First-principles data

Task: estimate the r²SCAN + transition-state theory result for H interstitial in amorphous In-Si-Zn-O (In:Si:Zn = 3:1:2) (145-atom sample no. 3) (remark: a learned potential made the glass; the activation energy is too high, to judge by measurements on In-Ga-Zn oxides).
Answer: Ea(D) of the defect (q = +1, 100–400 °C) 1.20 eV and common logarithm of the pre-exponential diffusion constant D₀ in cm² s⁻¹, charge state +1, 100 to 400 °C -1.6

Task: estimate the r²SCAN + transition-state theory result for H interstitial in amorphous In-Al-Zn-O (In:Al:Zn = 3:1:2) (mean over samples) (remark: a learned potential made the glass; the activation energy is too high, to judge by measurements on In-Ga-Zn oxides).
Answer: Ea(D) of the defect (q = +1, 100–400 °C) 1.26 eV

Q: What does DD-PBE0 + transition-state theory with r²SCAN prefactors give for H at an interstitial site in amorphous In-Ge oxide (In:Ge = 5:1 at. ratio) (155-atom sample no. 2) (remark: a learned potential made the glass; the activation energy is too high, to judge by measurements on In-Ga-Zn oxides; corrected for the glass's own relaxation)?
A: The Ea(D) of the defect (q = +1, 100–400 °C) is 1.31 eV and the common logarithm of the pre-exponential diffusion constant D₀ in cm² s⁻¹, charge state +1, 100 to 400 °C is -2.0.

Task: estimate the HSE06 (relaxed in HSE06) + transition-state theory with r²SCAN prefactors result for H at an interstitial site in amorphous In-Si oxide (In:Si = 14:1 at. ratio) (152-atom sample no. 2) (remark: a learned potential made the glass; the activation energy is too high, to judge by measurements on In-Ga-Zn oxides).
Answer: Ea(D) of the defect (q = +1, 100–400 °C) 1.10 eV and common logarithm of the pre-exponential diffusion constant D₀ in cm² s⁻¹, charge state +1, 100 to 400 °C -2.0